Calculated properties

## tetragonal MgPb$_4$Se$_2$Te$_3$ in I$\bar{4}$m2, tetragonal
PBEsol results
formation energy: -0.34 eV per atom

## orthorhombic Ge$_3$O$_8$Sn in Immm, orthorhombic, +0.8% strain applied along the [010] axis
PBEsol results
volume: 10.2 Å³ per atom

## tetragonal O$_6$Pb$_2$TiZr in P4mm, tetragonal
LDA results
electron effective mass: 0.82 electron masses

## trigonal C$_4$Ge$_2$Si$_5$Sn in P3m1, trigonal, +1.2% strain applied along the [1$\bar{1}$00] axis
LDA results
density of states within about 0.4 eV of the Fermi level: 0.157 states/eV per atom

## rhombohedral Se$_2$TeV$_2$ in R3m, rhombohedral
rev-vdW-DF2 results
magnetic moment: 0.77 μB per atom

## rhombohedral Al$_2$GaO$_6$Sc in R3, rhombohedral, -0.8% (11$\bar{2}$0) biaxial strain
PBE results
energy relative to the unstrained cell: 1.551 meV/atom
mean in-plane stress, positive in tension: -2.906 GPa

## Nb$_2$SeTe$_3$, two-dimensional structure
HSEsol results
remark: doubtful: this k-mesh is coarse for a metal
work function: 4.93 eV

## cubic Cs$_2$I$_6$Zr
r²SCAN results
remark: doubtful
electron effective mass: 1.26 electron masses

## tetragonal MoSi$_3$Ti$_3$W$_2$ in I4mm, tetragonal
PET-MAD-S 1.6 (machine-learned potential) results
elastic constant C44: 59.25 GPa
Poisson's ratio (Hill average): 0.311
longitudinal speed of sound in a polycrystal: 5.437 km/s
transverse speed of sound in a polycrystal: 2.849 km/s
elastic Debye temperature: 384.9 K

## rhombohedral AlO$_4$ScZn in R3m, rhombohedral
LDA results
volume: 10.5 Å³ per atom

## HfW in P4/mmm
PBE results
density of states within about 0.2 eV of the Fermi level: 1.018 states/eV per atom
mean Fermi velocity: 4.769 10⁵ m/s

## InB3P2Sb2 in R3m
r²SCAN results
remark: doubtful: the gap is so narrow that the bands may be inverted
electron effective mass: 0.18 electron masses

## CaCo2O4 in Pnma, +1% uniaxial strain along [100], other dimensions held
LDA results
theoretical band gap: 0.19 eV

## orthorhombic Cu$_2$GaO$_4$Sc in Imm2, orthorhombic
r²SCAN results
formation energy: -2.04 eV per atom

## trigonal Se$_3$Sn$_2$Te in P3m1, trigonal
r²SCAN+D3(BJ) results
formation energy: -0.13 eV per atom

## Pb4C3Ge in P-4m2, -1.5% biaxial strain in the (001) plane
revPBE+D3(BJ) results
theoretical band gap: 0.00 eV

## orthorhombic Ba$_2$NiPrSe$_5$ in Cmc2$_1$, orthorhombic
PBE results
volume: 30.8 Å³ per atom

## MgMnTe2 in P-4m2, -1.2% uniaxial strain along [001]
r²SCAN results
largest spin moment on one atom: 4.358 μB

## tetragonal N$_2$ScY in P4/mmm, tetragonal
LDA results
volume: 12.5 Å³ per atom

## hexagonal Fe$_3$Mn$_3$Si$_2$ in P$\bar{6}$m2, hexagonal
r²SCAN results
density of states within about 0.2 eV of the Fermi level: 0.831 states/eV per atom
spin polarisation near the Fermi level: 14.11 %
largest spin moment on one atom: 2.150 μB

## monoclinic NbO$_4$Zr in P2$_1$, monoclinic
LDA results
volume: 11.0 Å³ per atom

## rhombohedral Co$_3$Ge$_2$SSe in R3m, rhombohedral, at the lattice parameters of Co$_3$SeSn$_2$S
PBEsol results
mean distance to the nearest neighbour: 2.304 Å
mean distance from the Ge site to its first shell of neighbours: 2.699 Å

## trigonal NbReSTe₃ in P3m1
r²SCAN+rVV10 results
lattice constant a: 3.553 Å
lattice constant c: 13.34 Å
density: 7.901 g/cm³
mean distance to the nearest neighbour: 2.650 Å

## orthorhombic N$_7$Sc$_6$Y in Immm, orthorhombic
SevenNet-0+D3(BJ) (machine-learned potential) results
formation energy: -2.06 eV per atom